DFT results

Q: What does r²SCAN+rVV10 give for SrCl₂·6H₂O (P321)?
A: The isochoric specific heat at 298 K is 1.11 J/(g K).

Q: What does r2SCAN give for SrPd₂S₄ (P2₁/m)?
A: The formation energy is -0.9 eV per atom.

Task: estimate the r2SCAN result for NaCaVO₄ (Cmcm).
Answer: percent change of axes for 1 percent of volume (a) 0.37, percent change of axes for 1 percent of volume (b) 0.37 and percent change of axes for 1 percent of volume (c) 0.26

Q: What does r2SCAN give for CsKNa₂Li₁₂Si₄O₁₆ (I4/m)?
A: The isochoric specific heat at 298 K is 0.945 J/(g K).

Task: estimate the r2SCAN result for Na4TlIn3O8 (R-3m) (at 600 K).
Answer: cubic forces at classical thermal displacements percent of harmonic 26 and four phonon percent of heat carrying phonons scattering 12

Task: estimate the r²SCAN+U result for MnZrO3 (R3c).
Answer: highest phonon frequency 735 cm-1, mean phonon frequency 323 cm-1, Debye temperature of the mean phonon frequency 620 K, widest phonon gap 113 cm-1, zero point energy 60.1 meV/atom and isochoric specific heat at 298 K 0.515 J/(g K)

Task: estimate the r2SCAN result for Zr₂TiPd₄Sb₄ (I4̄2m).
Answer: vibrational free energy (50 K) 28 meV/atom, vibrational free energy (100 K) 24 meV/atom, vibrational free energy (200 K) 4 meV/atom, vibrational free energy (298 K) -27 meV/atom, vibrational free energy (600 K) -167 meV/atom and vibrational free energy (1000 K) -411 meV/atom

Q: What does r2SCAN give for NiSiTe (Pca2₁)?
A: The vibrational free energy (50 K) is 38 meV/atom, the vibrational free energy (100 K) is 35 meV/atom, the vibrational free energy (200 K) is 20 meV/atom, the vibrational free energy (298 K) is -5 meV/atom, the vibrational free energy (600 K) is -124 meV/atom and the vibrational free energy (1000 K) is -340 meV/atom.